formula & space group & method & remark & result \\
\hline
ZrIrPtNi & Pmmm & HSE06 & doubtful: the cells may be in different spin or electronic states, so their differences needn't come from the stated change & compression modulus 216 GPa \\
CdS$_2$SeZn$_2$ & Imm2, #44 & PBEsol & - & E$_f$ -0.71 eV atom⁻¹ \\